| crystal | symmetry | theory | real permittivity ε′ at 633 nm | imaginary part of the relative permittivity at 633 nm |
|---|---|---|---|---|
| tetragonal Ba₂Ca₂Zn | I4/mmm, tetragonal | r2SCAN | -7.5 | 6.9 |